hydroxylated α-cristobalite SiO2(101) (single silanols, 4.9 OH/nm²), Hf atom (in C6H20GeHfN3O3; bonded to 3 N and O, and to O of the surface) of the adsorbed product of the step Ge-O-H* + Hf(NMe2)4 → Ge-O-Hf(NMe2)3* + HNMe2 (earlier: GeCl4 binds at O-H and loses Cl as HCl, then H2O replaces the grafted group's Cl with OH, releasing HCl (three times)), coverage 0.61 per nm²; HSE06 ΔSCF on r2SCAN+rVV10 geometries (remark: not checked against measurements; the product may have lower forms; less sure for a transition metal in a compound); Hf 4f7/2 binding energy shift relative to Hf bonded to 4 N in gas-phase Hf(NMe2)4 0.64 eV
amorphous InGaZnO4, Ga atom (bonded to 4 O at 1.82 to 1.88 Å), defect-free, quenched sample 2; DFT-r2SCAN (remark: such values missed their lab check; a learned potential made the glass); ⁷¹Ga quadrupole coupling C_Q (eQV_zz/h) 16.0 MHz; EFG asymmetry parameter η 0.73
NH2/NH-terminated amorphous Si3N4 (4.3 NH2/nm², 4.3 NH/nm²), reaction N-H* + Ru(EtCp)(dmpd) → N-Ru(dmpd)* + EtCpH (Ru(EtCp)(dmpd) = (2,4-dimethylpentadienyl)(ethylcyclopentadienyl)ruthenium), 1.16 nm² cell, gas at 10 Pa; transition-state theory on HSE06-D3(BJ)//r2SCAN+rVV10 (remark: r2SCAN+rVV10 missed its lab check on sticking probabilities; crowded by its periodic images; its edge-sharing tetrahedra may be unusually reactive; one patch of a glass that a learned potential made; the slab has a lower form; with estimated vibrations); log₁₀ of the net reaction rate per surface site (s⁻¹) at 150 °C, side reactions ignored -17.2; log₁₀ of the net reaction rate per surface site (s⁻¹) at 250 °C, side reactions ignored -14.1; log₁₀ of the net reaction rate per surface site (s⁻¹) at 350 °C, side reactions ignored -12.1; log₁₀ of the net reaction rate per surface site (s⁻¹) at 450 °C, side reactions ignored -10.7
the gas-phase dissociative ionization e⁻ + Co(CO)2(NO)(NCMe) → Co(CO)2(NCMe)⁺ + NO + 2 e⁻, NCMe: acetonitrile; B2GP-PLYP-D3(BJ)//ωB97X-D3(BJ) (remark: not checked against measurements); 0 K thermochemical threshold energy 7.31 eV
cubic InP (indium phosphide) in F-43m, Be substituting for In at the P core of a 90° Shockley partial, Burgers vector 1/6⟨112⟩, line along ⟨110⟩, glide plane (111), core structure: glide set, with the double-period reconstruction, one defect per 16.7 Å of line; DFT-r2SCAN; nearest-neighbor distance of Be at the dislocation core, charge state -1 2.17 Å; Loewdin partial charge of the beryllium atom at the dislocation core, for overall defect charge -1 1.38 e; distance of the lowest-energy site from the dislocation core centre, charge state -1 4.3 Å; excess Voronoi volume of its most stable site in the clean dislocation core, for charge state -1 -3.3 %
an isolated pair of neutral Kr and Lu atoms, lowest electronic state found, relative to the separate atoms; scalar-relativistic LDA (remark: not checked against measurements); E_int at R = 3.75 Å -0.089 eV
amorphous 2:2:1 indium-gallium-zinc oxide, O atom (bonded to 2 In and 1 Ga; 3.39 Å from the defect) at interstitial H (charge +1; as a hydroxyl; nearest metals Zn at 2.3 Å, In at 2.5 Å, Zn at 2.6 Å, In at 2.6 Å and In at 2.8 Å); DFT-r2SCAN (remark: such values missed their lab check; a learned potential made the glass); ¹⁷O quadrupolar coupling constant C_Q 5.14 MHz; EFG asymmetry parameter η 0.55
AlN(0001) with H2O on one quarter of the topmost Al atoms and OH on all the others, band of the O-H stretch of weakly hydrogen-bonded OH bonded to Al (the lower in wavenumber of 2 such; 5 modes per cell), 1.0 nm² cell; DFT-PBEsol (remark: not checked against measurements; the slab has an unscreened polarization field); IIR per cell (E ⊥ surface) 31 km/mol